When WS2, doped with 10^20.5 cm⁻³ Ta, grown at 950 °C with anion share 0.3 and 10^−3.5 bar of hydrogen, annealed at 425 °C is calculated with r²SCAN (remark: hydrogen from H2 or its compound with the anion, whichever gives it the lower chemical potential; an upper limit), the log10 of the compensating charge density in cm⁻³ is 12.